DFT results

According to r2SCAN+rVV10, an isolated slab with 6 metal-atom layers built from bulk P42/nmc HfO2 in the (101) orientation (indexed on a 3.6 × 3.6 × 5.2 Å cell, bare, doped with 1 Ta for Hf and 1 N for O per 45 Å² cell, dopants in the middle layers) (remark: not checked against measurements; the doped film is only metastable) has a mean effective coordination number (ECoN) of Ta of 4.5, an average nearest-neighbor bond length of Ta of 1.967 Å, an average atoms-in-molecules (AIM) charge on tantalum of 2.84 e, a mean number of cations bound to N of 4, an average nearest-neighbor bond length of N of 2.160 Å and an average atoms-in-molecules (AIM) charge on nitrogen of -1.60 e.